Compound & Symmetry & Case & Theory & Remark & Result & measured \\
\hline
AsMg$_{2}$PSr & No. 65 & superlattice, 1/1 stacking & r2SCAN & doubtful & directionally averaged hole effective mass (harmonic mean) 0.507 m_0 & - \\
CuMoNbTi & No. 47 & superlattice, 1/1 stacking & BEEF-vdW & - & formation energy per atom -0.06 eV/atom & - \\
CrGaRu$_{2}$Zn & No. 123 & superlattice, 1/1 stacking & PBEsol & - & total magnetic moment per atom 0.22 μ_B/atom & - \\
herzenbergite (tin monosulfide) & - & - & rev-vdW-DF2 & - & formation energy per atom -0.60 eV/atom & formation enthalpy = -100 kJ/mol (298 K) \\